barium selenite [P2₁/m] by r²SCAN => electronic part of the relative permittivity at the r²SCAN level 3.25
Sr₃BO₃P [P6₃/mmc] by r²SCAN => electronic part of the relative permittivity at the r²SCAN level 4.39
AlBa₃As₃ [Cmce] by r²SCAN => electronic part of the relative permittivity at the r²SCAN level 8.29